DFT results

We ran HSE06 on PtIrAl2 (space group I-4m2, No. 119) and found that its calculated energy band gap is 0.00 eV.
When half-Heusler TiNiGe is calculated with PBEsol, the static ε_r is 27.8.
When TiPtGe (space group P-6m2, No. 187) is calculated with HSE06 (remark: doubtful: it includes the strain energy of another functional's geometry), the enthalpy of formation is -0.88 eV atom⁻¹.
We ran r2SCAN on Al2S3 (aluminium sulfide) (space group I41md, No. 109) (cell parameters taken from Ga2S3) and found that its avg. NN distance r_NN is 2.235 angstrom and its average Al-site bond length (4 nearest neighbors) is 2.278 angstrom.
When PbZnTe2 (space group P-4m2) (on the lattice of HgZnTe2) is calculated with r2SCAN, the lowest optical-branch frequency at the BZ center (negative for an imaginary mode) is -50.36 1/cm.
When ordered Sr0.5Ca0.5SnTe2 (space group P2/m, No. 10) is calculated with r²SCAN+SOC, the mean atomic volume is 34.2 A^3/atom.
When GeTiN2O (space group I4mm, No. 107) is calculated with r2SCAN, the mean atomic volume is 13.7 A^3/atom.
We ran rMS-RPBEl on Fe2GaB2 (space group Cmmm, No. 65) and found that its mean atomic volume is 9.3 A^3/atom.
We ran PBEsol on MgLaCuP2 (space group P3m1, No. 156) (-0.8% biaxial strain parallel to (11-20)) and found that its total energy per atom referenced to zero strain is 1.322 meV per atom and its average in-plane stress (tensile positive) is -1.339 GPa.
We ran HSE06 on YZn2Ga2 (space group I4/mmm, No. 139) (P = 3 GPa) and found that its mean atomic volume is 17.7 A^3/atom.
We ran HSE06 on Ga2Se2Te (space group I41md, No. 109) and found that its calculated energy band gap is 2.64 eV.
We ran r2SCAN on CaMgZnAl (space group F-43m, No. 216) (P = 4.5 GPa) (remark: without LO-TO splitting) and found that its top zone-centre optical mode is 290 1/cm.